Computed values

[B2GP-PLYP-D3(BJ)//ωB97X-D3(BJ)] gas-phase dissociative ionization e⁻ + SnHEt3 → SnEt3⁺ + H + 2 e⁻ (remark: not checked against measurements): thermochemical threshold at 0 K = 9.21 eV